DFT results

Calculations on near-interfacial nitrogen vacancy in the Si₂N₂O/Si(001) system (a-Si₂N₂O side, 2.4 Å from interface 1, site with 3 Si nearest neighbors) with HSE (remark: one site in one model; the defect moves or rebonds away from this site) yield a net spin moment (charge state +1) of 0.00 μB and a shortest distance across the vacancy, Si-Si (charge state +1) of 2.99 Å.
Calculations on Zn replacing Al near the interface of an amorphous Al₂O₃ layer on amorphous InGa₃Zn₂O₈ (a-Al₂O₃ side, 5.2 Å from interface 1, site with 6 O nearest neighbors) with HSE (remark: one site in one model) yield a net spin moment (charge state -1) of 0.00 μB, a length of the Zn atom's shortest bond, to O (charge state -1) of 1.899 Å and an intrinsic atomic orbital (IAO) charge of the Zn atom (charge state -1) of 1.58 e.
Calculations on a Si vacancy near the heterointerface of Si₀.₅Ge₀.₅ coherently grown on Si(001) (4.8 Å from interface 1 into the Si, bonded to 4 Si atoms) with HSE (remark: one site in one model) yield a net spin moment (charge state -2) of 0.00 μB and a shortest distance across the vacancy, Si-Si (charge state -2) of 2.64 Å.
With HSE, we obtain for an O dangling bond (backed by one Ge) with Cl in place of the O near the interface of GeO2 on Ge(001) (5.0 Å into the amorphous GeO2 from interface 2) (remark: one site in one model) a net spin moment (charge state 0) of 0.00 μB, a length of the Cl atom's shortest bond, to Ge (charge state 0) of 2.098 Å and an intrinsic atomic orbital (IAO) charge of the Cl atom (charge state 0) of -0.24 e.
Calculations on a V_Si-4H complex near the HfO₂/Si(001) interface (depth 3.1 Å in the Si, upper (001) face against HfO₂, interface 1) with HSE (remark: one site in one model) yield a net spin moment (charge state 0) of 0.00 μB.
With HSE, we obtain for a vacant oxygen site near the boundary between amorphous Al₂O₃ and the (2̄01) face of β-phase Ga₂O₃ (a-Al₂O₃ side, 1.1 Å from interface 1, site with 3 Al nearest neighbors) (remark: one site in one model) a net spin moment (charge state 0) of 0.00 μB and a shortest distance across the vacancy, Al-Al (charge state 0) of 2.87 Å.
With HSE, we obtain for the carbon interstitial (C_i) in the vicinity of the SiO₂–4H-SiC(11̄00) interface (host: amorphous SiO₂, depth from interface 2: 5.1 Å, coordination at charge +2: 1 O + 1 Si, at charge -2: 1 O + 2 Si) (remark: one site in one model) a net spin moment (charge state +1) of 1 μB, a length of the C atom's shortest bond, to O (charge state +1) of 1.209 Å, an intrinsic atomic orbital (IAO) charge of the C atom (charge state +1) of 0.13 e and a largest Hirshfeld spin of one atom, on C (charge state +1) of 0.63 μB.
With HSE, we obtain for an N vacancy with added OH near the interface of Si3N4 on the polar faces of GaN (1.2 Å into the amorphous Si3N4 from interface 1, the Ga face, (0001), of GaN against Si3N4) (remark: one site in one model; the passivant doesn't stay bonded at the defect) a net spin moment (charge state +1) of 1 μB and a largest Hirshfeld spin of one atom, on Ga (charge state +1) of 0.33 μB.
With HSE, we obtain for an O vacancy with 2 N in place of 2 O beside it near the interface of Al2O3 on As-terminated In0.5Ga0.5As(001) (1.0 Å into the amorphous Al2O3 from interface 1, the upper As-terminated (001) face of In0.5Ga0.5As against Al2O3) (remark: one site in one model) a net spin moment (charge state -2) of 0.00 μB.
With HSE, we obtain for interstitial O near the interface of HfO2/SiO2 on Si(110) (0.4 Å into the Si from interface 1, the upper (110) face of Si against SiO2, bonded to 2 Si at charge 0) (remark: one site in one model) a net spin moment (charge state 0) of 0.00 μB, a length of the O atom's shortest bond, to Si (charge state 0) of 1.609 Å and an intrinsic atomic orbital (IAO) charge of the O atom (charge state 0) of -0.91 e.
Calculations on near-interface oxygen vacancy in a-Al₂O₃/a-SiO₂ (a-Al₂O₃ side, 3.2 Å from interface 2, site with 3 Al nearest neighbors) with HSE (remark: one site in one model) yield a net spin moment (charge state 0) of 0.00 μB and a shortest distance across the vacancy, Al-Al (charge state 0) of 2.67 Å.
With HSE, we obtain for a near-interface H interstitial at coherently strained Al₀.₅Ga₀.₅N on GaN(0001) (depth 5.1 Å in GaN from interface 2 (N-polar (0001̄) GaN/Al₀.₅Ga₀.₅N), q = +1: bonded to 1 N, q = -1: bonded to 3 Ga) (remark: one site in one model) a net spin moment (charge state 0) of 1 μB, an intrinsic atomic orbital (IAO) charge of the H atom (charge state 0) of 0.05 e and a largest Hirshfeld spin of one atom, on H (charge state 0) of 0.36 μB.
Calculations on extra O atom at an interstitial site near the amorphous Al₂O₃/amorphous InGaZnO₄ interface (distance to interface 1 = 4.4 Å, in a-InGaZnO₄, CN(O) = 2 at q = +2, CN(Ga) = 2 and CN(Zn) = 1 at q = -2) with HSE (remark: one site in one model; its depth differs with its charge) yield a net spin moment (charge state +2) of 0.00 μB, a length of the O atom's shortest bond, to O (charge state +2) of 1.415 Å and an intrinsic atomic orbital (IAO) charge of the O atom (charge state +2) of 0.01 e.
With HSE, we obtain for an O vacancy with added NH near the interface of amorphous HfO₂ on amorphous SiO₂ (depth in a-HfO₂ = 1.2 Å, relative to interface 1) (remark: one site in one model) a net spin moment (charge state 0) of 0.00 μB.
With HSE, we obtain for a Ga vacancy near the interface of SiO2 on the polar faces of GaN (3.3 Å into the GaN from interface 1, the Ga face, (0001), of GaN against SiO2, at a site bonded to 4 N) (remark: one site in one model) a net spin moment (charge state 0) of 3 μB, a shortest distance across the vacancy, N-N (charge state 0) of 3.44 Å and a largest Hirshfeld spin of one atom, on N (charge state 0) of 0.80 μB.
With HSE, we obtain for Zn replacing Hf near the interface of an amorphous HfO₂ layer on amorphous In₃GaZn₂O₈ (a-HfO₂ side, 2.0 Å from interface 1, site with 8 O nearest neighbors) (remark: one site in one model) a net spin moment (charge state -2) of 0.00 μB, a length of the Zn atom's shortest bond, to O (charge state -2) of 2.009 Å and an intrinsic atomic orbital (IAO) charge of the Zn atom (charge state -2) of 1.52 e.
Calculations on interstitial H near the interfaces of the Hf₀.₅Zr₀.₅O₂/SiO₂ stack on Si(001) (depth 2.3 Å in the amorphous Hf₀.₅Zr₀.₅O₂, from interface 2 (the first interface between SiO₂ and Hf₀.₅Zr₀.₅O₂), 1 O neighbours in charge state +1, 2 Hf in charge state -1) with HSE (remark: one site in one model; the H stays a proton, with its electrons on the stack's own atoms) yield a net spin moment (charge state 0) of 1 μB, a length of the H atom's shortest bond, to O (charge state 0) of 0.962 Å, an intrinsic atomic orbital (IAO) charge of the H atom (charge state 0) of 0.40 e and a largest Hirshfeld spin of one atom, on Zr (charge state 0) of 0.43 μB.
With HSE, we obtain for V_Ga close to the coherent Al₀.₂₅Ga₀.₇₅N/GaN(0001) heterointerface, Al₀.₂₅Ga₀.₇₅N strained to GaN (Al₀.₂₅Ga₀.₇₅N side of interface 2, which is the N-polar (0001̄) face of GaN, 1.0 Å in, 4 N nearest neighbours) (remark: one site in one model; the defect moves or rebonds away from this site) a net spin moment (charge state +4) of 1 μB, a shortest distance across the vacancy, N-N (charge state +4) of 1.26 Å and a largest Hirshfeld spin of one atom, on N (charge state +4) of 0.75 μB.
Calculations on extra O atom at an interstitial site near the amorphous HfO₂/amorphous Al₂O₃ interface (host: amorphous Al₂O₃, depth from interface 2: 0.3 Å, coordination at charge 0: 2 Al + 1 Hf, at charge -2: 2 Al + 1 Hf) with HSE (remark: one site in one model) yield a net spin moment (charge state 0) of 0.00 μB, a length of the O atom's shortest bond, to Al (charge state 0) of 1.818 Å and an intrinsic atomic orbital (IAO) charge of the O atom (charge state 0) of -0.81 e.
With HSE, we obtain for a silicon vacancy near the interface of pseudomorphic silicon on Si₀.₇₅Ge₀.₂₅(001) (2.0 Å from interface 1 into the Si, bonded to 4 Si atoms) (remark: one site in one model) a net spin moment (charge state 0) of 0.00 μB and a shortest distance across the vacancy, Si-Si (charge state 0) of 2.90 Å.
With HSE, we obtain for In_P near the Al₂O₃/In-terminated InP(001) interface (1.1 Å into the InP from interface 2, the lower cation-terminated (001) face of InP against Al2O3, at a site bonded to 4 In) (remark: one site in one model) a net spin moment (charge state +3) of 1 μB, a length of the In atom's shortest bond, to O (charge state +3) of 2.135 Å, an intrinsic atomic orbital (IAO) charge of the In atom (charge state +3) of 0.58 e and a largest Hirshfeld spin of one atom, on In (charge state +3) of 0.20 μB.
Calculations on an ordinary bond between two Si atoms with extra N close to where SiO₂ meets the (001) face of silicon (interface model 3) (distance from interface 1 into the Si: 1.6 Å) with HSE (remark: one site in one model; the defect moves or rebonds away from this site) yield a net spin moment (charge state +1) of 0.00 μB, a length of the N atom's shortest bond, to Si (charge state +1) of 1.679 Å and an intrinsic atomic orbital (IAO) charge of the N atom (charge state +1) of -1.10 e.
With HSE, we obtain for an In vacancy in the interfacial region of pseudomorphic In₀.₅Ga₀.₅As on InP(001) (0.8 Å from interface 1 on the InP side, at a site with 2 As and 2 P nearest neighbours) (remark: one site in one model) a net spin moment (charge state -2) of 1 μB, a shortest distance across the vacancy, P-P (charge state -2) of 3.67 Å and a largest Hirshfeld spin of one atom, on As (charge state -2) of 0.28 μB.
With HSE, we obtain for near-interface oxygen vacancy in a-Y₂O₃/a-SiO₂ (0.7 Å from interface 1 in a-Y₂O₃, coordinated by 1 Si and 3 Y) (remark: one site in one model) a net spin moment (charge state +2) of 0.00 μB and a shortest distance across the vacancy, Y-Y (charge state +2) of 3.56 Å.
With HSE, we obtain for extra O atom at an interstitial site near the amorphous HfO₂/amorphous InGaZn₄O₇ interface (0.5 Å into the amorphous InGaZn4O7 from interface 1, bonded to 1 Ga + 1 In + 2 Zn at charge 0, bonded to 1 Ga + 1 In + 2 Zn at charge -2) (remark: one site in one model; the defect moves or rebonds away from this site) a net spin moment (charge state 0) of 0.00 μB, a length of the O atom's shortest bond, to Ga (charge state 0) of 1.909 Å and an intrinsic atomic orbital (IAO) charge of the O atom (charge state 0) of -1.04 e.
Calculations on an O interstitial near where Al₂SiO₅ meets the (0001) face of GaN (5.4 Å into the GaN from interface 2, the N face, (000-1), of GaN against Al2SiO5, bonded to 4 Ga at charge +2, bonded to 3 Ga at charge -2) with HSE (remark: one site in one model) yield a net spin moment (charge state 0) of 0.00 μB, a length of the O atom's shortest bond, to N (charge state 0) of 1.435 Å and an intrinsic atomic orbital (IAO) charge of the O atom (charge state 0) of -0.51 e.
With HSE, we obtain for near-interface oxygen vacancy in a-ZrO₂/a-SiO₂ (a-SiO₂ side, 4.1 Å from interface 2, site with 2 Si nearest neighbors) (remark: one site in one model) a net spin moment (charge state +2) of 0.00 μB and a shortest distance across the vacancy, Si-Si (charge state +2) of 4.73 Å.
With HSE, we obtain for vanadium on Sn's site in free-standing monolayer 1T-SnS2 (remark: such sites, shapes and spins missed their lab check) a net spin moment (charge 0) of 1 μB, a distance from the V atom to its nearest neighbour, S (charge 0) of 2.27 Å, a Bader charge of the V atom (charge 0) of 1.73 e, a net spin moment (charge -1) of 2 μB, a distance from the V atom to its nearest neighbour, S (charge -1) of 2.48 Å and a Bader charge of the V atom (charge -1) of 1.62 e.
Calculations on one Cl atom on free-standing monolayer 1H-MoS2 with O in place of one S of the upper face (where it lands from below) with HSE06-D3(BJ) on r2SCAN+rVV10 geometries yield a net spin moment of 1 μB and a theoretical gap between the filled and empty levels at Γ (in a periodic sheet of 81 atoms) of 1.41 eV.
Calculations on a gallium vacancy near the interface of SiO₂ with the two polar faces of Al₀.₂₅Ga₀.₇₅N (0.8 Å into the Al0.25Ga0.75N from interface 1, the metal face, (0001), of Al0.25Ga0.75N against SiO2, at a site bonded to 3 N + 1 O) with HSE (remark: one site in one model) yield a net spin moment (charge state -1) of 0.00 μB and a shortest distance across the vacancy, O-N (charge state -1) of 1.48 Å.
With HSE, we obtain for a regular Ge-Si bond adjacent to the SiO₂/Ge(001) interface (distance to interface 2 = 0.2 Å, in a-SiO₂, nearest neighbors 2 × Ge, 1 × O, 1 × Si) (remark: one site in one model; the defect moves or rebonds away from this site) a net spin moment (charge state +1) of 1 μB, a shortest distance across the site, Ge-Si (charge state +1) of 4.33 Å and a largest Hirshfeld spin of one atom, on Ge (charge state +1) of 0.37 μB.
With HSE, we obtain for interstitial H near the amorphous SiO₂/β-Ga₂O₃(010) interface (0.0 Å into the β-Ga2O3 from interface 2, bonded to 1 O at charge +1, bonded to 1 Ga at charge -1) (remark: one site in one model) a net spin moment (charge state +1) of 0.00 μB, a length of the H atom's shortest bond, to O (charge state +1) of 1.009 Å and an intrinsic atomic orbital (IAO) charge of the H atom (charge state +1) of 0.39 e.